First-principles data

Crystal & Case & Method & Remark & Log10 of the permeability in mol/(m s Pa) (that cell's, dilute gas, 25 °C) & Log10 of the permeability in mol/(m s Pa) (that cell's, dilute gas, 200 °C) & Log10 of the permeability in mol/(m s Pa) (that cell's, dilute gas, 400 °C) \\
\hline
a-As$_{2}$Se$_{3}$ & one CO molecule, bottleneck of one cell, d(center–nearest atom) = 2.17 Å in the unperturbed host, guest–host d$_{min}$ = 3.07 Å for C···Se & transition-state theory on r²SCAN+rVV10 & not checked against measurements; a learned potential made the glass; uncertain by an order of magnitude or more; a real film may be far more permeable & -24.1 & -20.5 & -18.6 \\